First-principles data

| Crystal | Symmetry | Case | lab value | Theory | Remark | Result |
|---|---|---|---|---|---|---|
| monoclinic Al<sub>3</sub>LaO<sub>6</sub> | C2/c | free holes | - | HSE06 with spin–orbit coupling | - | Seebeck coefficient α for a doping density of 1e+18/cm³ at 300 K 636 μV/K; Seebeck coefficient α for a doping density of 1e+19/cm³ at 300 K 438 μV/K; Seebeck coefficient α for a doping density of 1e+20/cm³ at 300 K 248 μV/K; Seebeck coefficient α for a doping density of 1e+21/cm³ at 300 K 91 μV/K |
| LiBaAs | P-6m2 | - | - | r2SCAN+rVV10 | - | constant-volume specific heat capacity at 298 K 0.314 J g⁻¹ K⁻¹ |
| Ni2SiO4 | Fd-3m | - | bulk modulus = 214 GPa (γ (spinel), 298 K, isothermal) | r2SCAN+U | - | dω_max/dP 4.3 cm-1/GPa; γ<sub>i</sub> of the highest-frequency mode 1.17; minimum mode Grüneisen parameter for frequencies at or above 50 cm-1 0.7; K 225 GPa |
| tetragonal Os<sub>2</sub>Si<sub>2</sub>U | I4/mmm | - | - | r2SCAN | - | u<sub>rms</sub> of U along c at 298 K 0.069 Å; rms thermal displacement of U atoms normal to the c axis at 298 K 0.064 Å; u<sub>rms</sub> of Os along c at 298 K 0.066 Å; rms thermal displacement of Os atoms normal to the c axis at 298 K 0.050 Å; u<sub>rms</sub> of Si along c at 298 K 0.063 Å; rms thermal displacement of Si atoms normal to the c axis at 298 K 0.062 Å |
| LiCo(SO4)F | P-1 | - | - | r2SCAN+U and HSE06 | - | frequency of the most intense IR-active phonon 1145 cm^-1; absolute infrared intensity of the most intense band 967 km/mol; sum of IR intensities 4298 km/mol; highest polar LO phonon frequency 1245 cm^-1 |
| Sr2CeO4 | Pbam | - | - | r2SCAN | - | calculated minimum direct band gap 2.65 eV |
| orthorhombic OTi<sub>2</sub>Zn | Cmcm | - | - | r2SCAN | - | volume 12.5 A^3/atom |
| triclinic Ca<sub>2</sub>Cr<sub>2</sub>O<sub>7</sub> | P-1 | - | - | r2SCAN+U | - | root-mean-square displacement of Ca along one axis at 298 K 0.099 Å; root-mean-square displacement of Cr along one axis at 298 K 0.074 Å; root-mean-square displacement of O along one axis at 298 K 0.103 Å |
| Ruddlesden-Popper CdCl<sub>4</sub>Rb<sub>2</sub> | - | - | - | r2SCAN+rVV10 | - | volume 30.8 A^3/atom |
| corundum-type Mg4Ta2O9 | P-3c1 | - | static permittivity = 10 (ceramic, microwave frequency) | r2SCAN | - | isotropic average of the static dielectric tensor 11.8; mean polar optical phonon energy 84 meV; mean phonon energy 49 meV |
| monoclinic Ga<sub>2</sub>Ge<sub>2</sub>O<sub>7</sub> | C2/m | free holes | - | r2SCAN with spin–orbit coupling | - | Seebeck coefficient α for a doping density of 1e+18/cm³ at 600 K 820 μV/K; Seebeck coefficient α for a doping density of 1e+19/cm³ at 600 K 622 μV/K; Seebeck coefficient α for a doping density of 1e+20/cm³ at 600 K 425 μV/K; Seebeck coefficient α for a doping density of 1e+21/cm³ at 600 K 234 μV/K |
| triclinic FKO<sub>4</sub>SSn | P-1 | - | - | HSE06 | - | high-frequency relative permittivity 2.66; n 1.63; birefringence Δn 0.093; below-bandgap Fresnel reflectance 0.057; electronic polarizability volume 11.3 Å³ per formula unit |
| monoclinic F<sub>4</sub>Hf | P2<sub>1</sub>/c | T/K = 600 | - | r2SCAN | - | lattice thermal conductivity 2.6 W/mK; isotope-pure lattice thermal conductivity (LTC) 2.6 W/mK; lattice thermal conductivity at a crystallite size of 100 nm 2.3 W/mK; phonon thermal diffusivity 0.77 mm²/s; C<sub>V</sub> 3.33 MJ/(m³ K); heat-capacity-weighted anharmonic linewidth (% of frequency) 5.5 |
| monoclinic Ag<sub>2</sub>Ga<sub>2</sub>GeO<sub>6</sub> | C2/m | - | - | r2SCAN | - | highest polar LO phonon frequency 705 cm^-1 |
| monoclinic Ag<sub>2</sub>GeHgS<sub>3</sub>Te | Cm | - | - | r2SCAN+rVV10 and r2SCAN | - | maximum thickness-shear-mode (TSM) coupling coefficient k² 7.4 %; thin-film piezo coefficient e31f (max.) 0.59 C m⁻²; maximum harvesting FOM (e<sub>31</sub>,f)²/(ε_0ε_r) 2.4 GPa |
| triclinic Pb<sub>2</sub>Se<sub>5</sub> | P1 | - | - | r2SCAN+rVV10 | - | constant-volume specific heat capacity at 298 K 0.210 J g⁻¹ K⁻¹ |
| triclinic F<sub>4</sub>InZn | P1 | - | - | r2SCAN | signs depend on the cell's orientation | piezoelectric charge coefficient d11 -5.2 pC/N; piezoelectric charge coefficient d12 0.4 pC/N; piezoelectric charge coefficient d13 -1.2 pC/N; piezoelectric charge coefficient d14 7.2 pC/N; piezoelectric charge coefficient d15 -9.6 pC/N; piezoelectric charge coefficient d16 -13.5 pC/N |
| TlAlF4 | I4/mcm | - | - | r2SCAN | has imaginary modes | maximum imaginary frequency in the phonon spectrum (given as negative) -55 cm^-1; phonon cutoff frequency 762 cm^-1; highest zone-center longitudinal optical phonon frequency 758 cm^-1 |
| triclinic ordered InTe<sub>0.5</sub>S<sub>2.5</sub> | P1 | free holes | - | r2SCAN with spin–orbit coupling | - | Seebeck coefficient α for a doping density of 1e+18/cm³ at 900 K 802 μV/K; Seebeck coefficient α for a doping density of 1e+19/cm³ at 900 K 604 μV/K; Seebeck coefficient α for a doping density of 1e+20/cm³ at 900 K 405 μV/K; Seebeck coefficient α for a doping density of 1e+21/cm³ at 900 K 206 μV/K |
| Cu3P | P63cm | electrons | - | r2SCAN with spin–orbit coupling | The undoped crystal's own electrons and holes change the coefficient by 10 μV/K or more up to 10²⁰ per cm³ at 300 K, up to 10²¹ at 600 K and up to 10²¹ at 900 K, and the second set's often at heavier doping and lower temperature too. Those values, of which some even have their sign reversed, hang on the overlap, and on giving electrons and holes the same relaxation time. r2SCAN can close a real gap | maximum power factor divided by relaxation time at 300 K 13 ×10¹⁰ W/(m K² s); maximum power factor divided by relaxation time at 600 K 17 ×10¹⁰ W/(m K² s); maximum power factor divided by relaxation time at 900 K 12 ×10¹⁰ W/(m K² s) |
| tetragonal Ag<sub>2</sub>BGaSe<sub>4</sub> | I-4 | free holes | - | r2SCAN with spin–orbit coupling | - | maximum power factor divided by relaxation time at 300 K 25 ×10¹⁰ W/(m K² s); maximum power factor divided by relaxation time at 600 K 53 ×10¹⁰ W/(m K² s); maximum power factor divided by relaxation time at 900 K 64 ×10¹⁰ W/(m K² s) |
| orthorhombic As<sub>2</sub>Zr | Pnma | - | - | r2SCAN | - | λ<sub>ep</sub> 0.15; Σλ_ν/λ for the three lowest phonon branches (ν = 1–3) 10 %; superconducting critical temperature T<sub>c</sub> 0.00 K; superconducting critical temperature T<sub>c</sub> (anisotropic calculation) 0.00 K; renormalized Sommerfeld coefficient γ<sub>0</sub>(1 + λ<sub>ep</sub>) 0.94 mJ/(K² mol of formula units); spin-summed density of states at the Fermi energy 0.12 per eV per atom |
| rhombohedral SbScSe<sub>3</sub> | R3m | - | - | r2SCAN+rVV10 and r2SCAN | - | maximum thickness-shear-mode (TSM) coupling coefficient k² 9.9 %; thin-film piezo coefficient e31f (max.) 1.41 C m⁻²; maximum harvesting FOM (e<sub>31</sub>,f)²/(ε_0ε_r) 4.1 GPa |
| orthorhombic BaO<sub>4</sub>U | Pbcm | T/K = 600 | - | r2SCAN | - | cubic anharmonicity of the forces at classical thermal amplitudes as a percentage of the harmonic term 22; percent 4-phonon contribution to τ⁻¹ of heat-carrying phonons 19; Wigner coherence term as a percentage of total κ<sub>L</sub> 29 |
| majindeite (Mg<sub>2</sub>Mo<sub>3</sub>O<sub>8</sub>) | - | T/K = 600 | - | r2SCAN+U | - | upper cut-off frequency enclosing 50% of the integrated spectral thermal conductivity κ(ω) 84 cm^-1; upper cut-off frequency enclosing 90% of the integrated spectral thermal conductivity κ(ω) 159 cm^-1 |
| Ag8SF6 | R-3 | electrons | - | r2SCAN with spin–orbit coupling | The undoped crystal's own electrons and holes change the coefficient by 10 μV/K or more up to 10¹⁹ per cm³ at 600 K and up to 10¹⁹ at 900 K, and the second set's often at heavier doping and lower temperature too. Those values hang on the gap, and on giving electrons and holes the same relaxation time. r2SCAN usually makes a gap too narrow. HSE06 gives these bands a gap of 1.08 eV | Seebeck coefficient α for a doping density of 1e+18/cm³ at 900 K -146 μV/K; Seebeck coefficient α for a doping density of 1e+19/cm³ at 900 K -160 μV/K; Seebeck coefficient α for a doping density of 1e+20/cm³ at 900 K -143 μV/K |
| trigonal Ga<sub>5</sub>GeLa<sub>3</sub>O<sub>14</sub> | P321 | - | - | r2SCAN | has imaginary modes | high-frequency relative permittivity 3.81; n 1.95; birefringence Δn 0.002; below-bandgap Fresnel reflectance 0.104; electronic polarizability volume 34.3 Å³ per formula unit; highest polar LO phonon frequency 760 cm^-1 |
| L12 Ga<sub>3</sub>Ho | - | - | - | r2SCAN | - | maximum phonon energy 24 meV |
| orthorhombic NZr<sub>4</sub> | Cmce | - | - | r2SCAN | - | temperature derivative of thermal pressure in the a direction at 300 K 2.1 MPa/K; thermal pressure coefficient along the b axis at 300 K 1.4 MPa/K; compressive thermal stress along c per unit temperature rise in a fixed cell at 300 K 1.8 MPa/K |
| hexagonal CuHfSn | P6<sub>3</sub>mc | - | - | r2SCAN | - | axial strain ε<sub>a</sub> (%) at a volume strain of 1% 0.26; axial strain ε<sub>c</sub> (%) at a volume strain of 1% 0.48 |
| orthorhombic BaGeO<sub>3</sub> | P2<sub>1</sub>2<sub>1</sub>2<sub>1</sub> | - | - | r2SCAN | - | temperature coefficient of the band gap at 300 K -1.57 meV/K; zero-point motion correction to the bandgap -581 meV; band gap renormalization at 300 K -892 meV; thermal shift of the energy gap on going from 0 to 300 K -311 meV; isotropic average of the electronic dielectric tensor 3.10 |
| Ca2InRuO6 | C2/m | - | - | r2SCAN and HSE06 | - | frequency of the most intense IR-active phonon 577 cm^-1; absolute infrared intensity of the most intense band 2176 km/mol; sum of IR intensities 11533 km/mol; highest polar LO phonon frequency 774 cm^-1 |